Calculated properties

Formula  Space group  Case  Functional  Remark  Result
Cl₄CsGeRb  I4mm, #107  uniaxial strain ε = -1% along [110]  PET-MAD-S 1.6 (machine-learned potential)  -  lowest q = 0 optical phonon frequency ν_opt (minus sign if imaginary) -106.8 cm^-1
PbSeSnTe₃Zn₂  Pm, #6  -  BEEF-vdW  -  cell volume per atom 33 Å³/atom
Ru2PtNi  Cmmm  +2.4% biaxial strain in the (100) plane, other dimensions held  HSE06  -  DOS within ~0.2 eV of E_F 0.951 states/eV per atom; average v_F 5.183 10⁵ m/s; E_strain 30.26 meV per atom; average in-plane normal stress (+ tensile, − compressive) 14.16 GPa
O₂P  C2, #5  -  rVV10  without LO-TO splitting  highest optical phonon frequency at Γ 842 cm^-1